DFT results

Ag2Sn3Te4 (C2/m, monoclinic)
functional: r2SCAN+rVV10
vibrational free energy at 50 K: 13 meV/atom
vibrational free energy at 100 K: 3 meV/atom
vibrational free energy at 200 K: -33 meV/atom
vibrational free energy at 298 K: -81 meV/atom
vibrational free energy at 600 K: -272 meV/atom
vibrational free energy at 1000 K: -585 meV/atom

AlSiS (R-3m, rhombohedral)
functional: r2SCAN+rVV10
vibrational free energy at 50 K: 55 meV/atom
vibrational free energy at 100 K: 53 meV/atom
vibrational free energy at 200 K: 43 meV/atom
vibrational free energy at 298 K: 24 meV/atom
vibrational free energy at 600 K: -71 meV/atom
vibrational free energy at 1000 K: -255 meV/atom

MgCdSeS (P3m1, trigonal)
functional: r2SCAN+rVV10
vibrational free energy at 50 K: 33 meV/atom
vibrational free energy at 100 K: 28 meV/atom
vibrational free energy at 200 K: 8 meV/atom
vibrational free energy at 298 K: -23 meV/atom
vibrational free energy at 600 K: -159 meV/atom
vibrational free energy at 1000 K: -399 meV/atom

alpha-MgH2 (P42/mnm)
functional: DFT (r2SCAN)
vibrational free energy at 50 K: 141 meV/atom
vibrational free energy at 100 K: 140 meV/atom
vibrational free energy at 200 K: 136 meV/atom
vibrational free energy at 298 K: 128 meV/atom
vibrational free energy at 600 K: 79 meV/atom
vibrational free energy at 1000 K: -28 meV/atom

alpha-PtO2 (P-3m1, trigonal)
functional: r2SCAN+rVV10
vibrational free energy at 50 K: 80 meV/atom
vibrational free energy at 100 K: 78 meV/atom
vibrational free energy at 200 K: 71 meV/atom
vibrational free energy at 298 K: 58 meV/atom
vibrational free energy at 600 K: -15 meV/atom
vibrational free energy at 1000 K: -166 meV/atom

α-NaAlO2 (R-3m)
functional: DFT (r2SCAN)
vibrational free energy at 50 K: 77 meV/atom
vibrational free energy at 100 K: 77 meV/atom
vibrational free energy at 200 K: 72 meV/atom
vibrational free energy at 298 K: 61 meV/atom
vibrational free energy at 600 K: -6 meV/atom
vibrational free energy at 1000 K: -151 meV/atom

LuBi2O4I (P4/mmm, tetragonal)
functional: DFT (r2SCAN)
vibrational free energy at 50 K: 45 meV/atom
vibrational free energy at 100 K: 41 meV/atom
vibrational free energy at 200 K: 24 meV/atom
vibrational free energy at 298 K: -3 meV/atom
vibrational free energy at 600 K: -123 meV/atom
vibrational free energy at 1000 K: -341 meV/atom

tetragonal PdS
functional: DFT (r2SCAN)
vibrational free energy at 50 K: 43 meV/atom
vibrational free energy at 100 K: 41 meV/atom
vibrational free energy at 200 K: 26 meV/atom
vibrational free energy at 298 K: 3 meV/atom
vibrational free energy at 600 K: -110 meV/atom
vibrational free energy at 1000 K: -318 meV/atom

Ba3CoSb2O9 (P-3m1, trigonal)
functional: r2SCAN+U
vibrational free energy at 50 K: 54 meV/atom
vibrational free energy at 100 K: 52 meV/atom
vibrational free energy at 200 K: 41 meV/atom
vibrational free energy at 298 K: 20 meV/atom
vibrational free energy at 600 K: -80 meV/atom
vibrational free energy at 1000 K: -271 meV/atom

Ca(N3)2·2H2O (P2_1/c, monoclinic)
functional: r2SCAN+rVV10
vibrational free energy at 50 K: 165 meV/atom
vibrational free energy at 100 K: 164 meV/atom
vibrational free energy at 200 K: 157 meV/atom
vibrational free energy at 298 K: 144 meV/atom
vibrational free energy at 600 K: 80 meV/atom
vibrational free energy at 1000 K: -49 meV/atom

Li4Al3Si3O12Cl (P-43n)
functional: DFT (r2SCAN)
vibrational free energy at 50 K: 89 meV/atom
vibrational free energy at 100 K: 88 meV/atom
vibrational free energy at 200 K: 82 meV/atom
vibrational free energy at 298 K: 70 meV/atom
vibrational free energy at 600 K: 1 meV/atom
vibrational free energy at 1000 K: -143 meV/atom

Sb2Se3 (P2_1/c, monoclinic)
functional: r2SCAN+rVV10
vibrational free energy at 50 K: 21 meV/atom
vibrational free energy at 100 K: 14 meV/atom
vibrational free energy at 200 K: -14 meV/atom
vibrational free energy at 298 K: -54 meV/atom
vibrational free energy at 600 K: -219 meV/atom
vibrational free energy at 1000 K: -498 meV/atom